First-principles data

At the DFT-r2SCAN level, Au at the Σ17 (530)[001] symmetric tilt grain boundary in bcc Mo (substituting for Mo 2.6 Å from the boundary plane, one solute atom per 0.87 nm²) (remark: this method missed its lab check) shows an energy change on moving the solute from a substitutional site in bulk Mo to the segregation site of -0.27 eV.